Calculations on a (1 0 0)-oriented monoclinic Co₄Pd₃ surface (space group C2/m) (15.6 Å slab) with optB86b-vdW yield a net magnetization of 1.15 μB per atom. Calculations on trigonal Ti₂MnFe₉N₃ (space group P3̄m1) with RPBE yield a net magnetization of 0.56 μB per atom.